| compound | symmetry | method | remark | result |
|---|---|---|---|---|
| RuRh6Pt | P4/mmm | r2SCAN | - | g(E_F) 1.15 per eV per atom |
| trigonal ZnAg6La2 | P-3m1, No. 164 | r2SCAN | - | second-order elastic constant C11 86.7 GPa; second-order elastic constant C12 57.9 GPa; second-order elastic constant C13 71.6 GPa; second-order elastic constant C33 93.6 GPa; second-order elastic constant C44 19.5 GPa; second-order elastic constant C14 11.7 GPa |
| rhombohedral In2Ni3S2 | R-3m, No. 166 | r2SCAN | - | shortest Ni–S distance 2.15 angstrom; shortest Ni–In distance 2.69 angstrom |
| V2CrIr5 | Pbam | r2SCAN | - | average Bader volume of V 8.7 Å³; average Bader volume of Cr 9.6 Å³; average Bader volume of Ir 16.6 Å³ |
| orthorhombic PdCa2Si3 | Fmmm, No. 69 | r2SCAN | - | small-sphere absorption in water over the 400–700 nm range 14 μm²/μm³; small-sphere absorption in water over the 700–1350 nm range 8.5 μm²/μm³ |
| trigonal CrMg2SrH8 | P-3m1, No. 164 | r2SCAN | - | V/N 10.2 Å^3/atom |
| AgAsTeO6 | P-31c | r2SCAN | - | Ag-site V_zz -3.85 ×10²¹ V/m²; Ag quadrupolar asymmetry parameter η_Q 0.00; As-site V_zz 1.69 ×10²¹ V/m²; As quadrupolar asymmetry parameter η_Q 0.00; unsigned quadrupole coupling constant (QCC) of As 12.7 MHz; position of the highest-frequency peak in the arsenic NQR spectrum 6.37 MHz |
| orthorhombic InBa2Si | Amm2, No. 38 | r2SCAN | - | average Bader charge of Ba 1.16 e; average Bader charge of In -0.86 e; average Bader charge of Si -1.45 e |
| tetragonal Ni2HfY | P4/mmm, No. 123 | r2SCAN | - | density of states at the Fermi level with spin-orbit coupling 0.86 per eV per atom; E_coh (SOC) 5.20 eV per atom |
| SrAg2SnSe2S2 | C2 | GW (G₀W₀@r²SCAN) | - | Z_VBM 0.77; quasiparticle weight at the conduction band minimum 0.79 |
| orthorhombic Sn2Ga2La5 | Cmce, No. 64 | r2SCAN | - | g(E_F) 0.64 per eV per atom |
| cubic ReEuBa2O6 | Fm-3m, No. 225 | r2SCAN | - | average Bader volume of Ba 23.6 Å³; average Bader volume of Eu 15.1 Å³; average Bader volume of Re 9.5 Å³; average Bader volume of O 13.6 Å³ |
| trigonal ZnFeSb2 | P-3m1, No. 164 | r2SCAN | - | n(Fe 3d) per atom summed over filled states 6.8; normalized first moment of the occupied Fe 3d projected density of states about E_F -2.96 eV; n(Zn 3d) per atom summed over filled states 10; normalized first moment of the occupied Zn 3d projected density of states about E_F -7.79 eV; n(Sb 5s) per atom summed over filled states 1.8; normalized first moment of the occupied Sb 5s projected density of states about E_F -9.72 eV |
| rhombohedral Sn2Mg | R-3m, No. 166 | r2SCAN | - | ω_p 4.65 eV; rms Fermi velocity ⟨v_F²⟩^(1/2) 8.89 ×10⁵ m/s; resistivity–mean free path product (ρλ) 21.3 ×10⁻¹⁶ Ω m²; lowest free-carrier plasma energy 4.30 eV; Drude plasma energy (maximum over directions) 5.27 eV; ρλ product along the best axis 16.5 ×10⁻¹⁶ Ω m² |
| orthorhombic BiIn2 | Immm, No. 71 | r²SCAN+rVV10 | - | average Bader volume of In 26.3 Å³; average Bader volume of Bi 33.7 Å³ |
| cubic CuRb2AsCl6 | Fm-3m, No. 225 | r²SCAN+rVV10 shifted to the HSE06 gap | - | refractive index n (λ → ∞) 2.37; electronic contribution to the dielectric constant 5.62; optical constant n at 589 nm 2.75; energy at which direct absorption first reaches 1 per micrometre 2.74 eV; theoretical absorption onset relative to the band gap 1.28 eV; energy at which direct absorption first reaches 10 per micrometre 2.74 eV |
| monoclinic GdRb3F6 | C2, No. 5 | r2SCAN | - | electron DOS effective mass 0.39 m0; 300 K effective density of conduction-band states N_C 6.1e+18 cm⁻³; energy of the next same-spin conduction band above the lowest conduction band 0.17 eV; absolute energy difference between the majority- and minority-spin conduction band edges 0.05 eV; effective mass of a hole (m*_h) 29 m0; m*_DOS,h 23 m0 |
| monoclinic lithium trifluoromethanesulfonate | P2_1/c, No. 14 | r²SCAN+rVV10 | - | n(C 2p) per atom summed over filled states 1.6; carbon 2p band centre (filled states only, valence band top at zero) -7.67 eV; n(S 3p) per atom summed over filled states 1.6; sulfur 3p band centre (filled states only, valence band top at zero) -6.43 eV; n(O 2p) per atom summed over filled states 4.9; oxygen 2p band centre (filled states only, valence band top at zero) -2.54 eV |
| cubic Cs2SBr6 | Fm-3m, No. 225 | r²SCAN+rVV10 | - | n(Cs 5p) per atom summed over filled states 6.0; cesium 5p band centre (filled states only, valence band top at zero) -6.38 eV; n(S 3p) per atom summed over filled states 3.4; n(Br 4p) per atom summed over filled states 5.4; bromine 4p band centre (filled states only, valence band top at zero) -1.22 eV |
| orthorhombic SnIr2RhMg2Y3 | Amm2, No. 38 | r2SCAN | metallic, and in good metals electrons carry most of the heat | B/G ratio 2.85; longitudinal acoustic velocity 4.28 km/s; transverse acoustic velocity 2.09 km/s; mean sound speed 2.35 km/s; Debye temperature T_D 254 K; lower limit of lattice thermal conductivity 0.62 W/(m·K) |
| monoclinic BiY4Te2Se | P2/m, No. 10 | r²SCAN+rVV10 | - | normalized first moment of the occupied Te 5s projected density of states about E_F -12.75 eV; n(Te 5p) per atom summed over filled states 4.6; normalized first moment of the occupied Te 5p projected density of states about E_F -4.40 eV; n(Se 4p) per atom summed over filled states 4.6; normalized first moment of the occupied Se 4p projected density of states about E_F -5.28 eV |
| tetragonal Pd15MnHf4 | P4/mmm, No. 123 | r2SCAN | - | magnetization 0.17 T; P(E_F) 19 % |
| MgSe | P63/m | r²SCAN+rVV10 | - | hole effective mass in the ab plane 5.0 m0; hole mass parallel to the c-axis 2.5 m0 |
| monoclinic AuCuPd2Ti | P2_1/m, No. 11 | r2SCAN | - | unscreened free-electron (Drude) plasma energy 3.69 eV; smallest principal value of unscreened ħω_p 3.15 eV; energy of the lowest plasmon mode 10.16 eV; opaque-surface solar absorptance α_sol 41 %; daylight transmittance of a 10 nm film 16 %; energy width ΔE of the hyperbolic window 0.00 eV |